We ran r2SCAN+rVV10 on Mg7InBi6 in R3 and found that its average QTAIM charge of Mg is 1.50 e, its average QTAIM charge of In is 0.55 e and its average QTAIM charge of Bi is -1.84 e.

We ran r²SCAN on Sr4YMg5 in P4/mmm and found that its average QTAIM charge of Sr is 1.13 e, its average QTAIM charge of Y is 0.90 e and its average QTAIM charge of Mg is -1.08 e.

When Mn2NiIr9 in P4/mmm is calculated with r²SCAN, the average QTAIM charge of Mn is 1.02 e, the average QTAIM charge of Ni is 0.43 e and the average QTAIM charge of Ir is -0.27 e.

We ran r2SCAN+rVV10 on C12H11NO3 in Pc and found that its average QTAIM charge of C is 0.26 e, its average QTAIM charge of H is 0.18 e, its average QTAIM charge of O is -1.26 e and its average QTAIM charge of N is -1.38 e.

We ran r²SCAN on Ti3Cu4In in P4/mmm and found that its average QTAIM charge of Ti is 1.26 e, its average QTAIM charge of Cu is -0.94 e and its average QTAIM charge of In is -0.02 e.

We ran r2SCAN+rVV10 on RbNbH2Cl8 in P-1 and found that its average QTAIM charge of Rb is 0.90 e, its average QTAIM charge of Nb is 2.47 e, its average QTAIM charge of H is 0.37 e and its average QTAIM charge of Cl is -0.51 e.

We ran r2SCAN+rVV10 on TlAgZrSe3 in P2_1/m and found that its average QTAIM charge of Tl is 0.61 e, its average QTAIM charge of Ag is 0.18 e, its average QTAIM charge of Zr is 2.02 e and its average QTAIM charge of Se is -0.93 e.

When calcium magnesium silicide (CaMgSi) in P-62m is calculated with r²SCAN, the average QTAIM charge of Ca is 1.34 e, the average QTAIM charge of Mg is 1.45 e and the average QTAIM charge of Si is -2.79 e.

When Ti3Fe5B2 in P4/mbm is calculated with r²SCAN, the average QTAIM charge of Ti is 1.37 e, the average QTAIM charge of Fe is -0.51 e and the average QTAIM charge of B is -0.77 e.

When SrZn2Ge2 in C2/m is calculated with r²SCAN, the average QTAIM charge of Sr is 1.39 e, the average QTAIM charge of Zn is 0.11 e and the average QTAIM charge of Ge is -0.80 e.

When K5O2Br in Cmcm is calculated with r2SCAN+rVV10, the average QTAIM charge of K is 0.78 e, the average QTAIM charge of O is -1.51 e and the average QTAIM charge of Br is -0.86 e.

We ran r2SCAN+rVV10 on SnCl4·3H2O in P2_1/c and found that its average QTAIM charge of Sn is 2.30 e, its average QTAIM charge of O is -1.24 e, its average QTAIM charge of H is 0.64 e and its average QTAIM charge of Cl is -0.60 e.